Calculations on CrMoAs₂P₂ (Cm, No. 8) with DFT-LDA (remark: doubtful: it includes the strain energy of another functional's geometry) yield a ΔE_mix vs. Cm MoCrAs₄ and Cm MoCrP₄ of 15.13 meV per atom.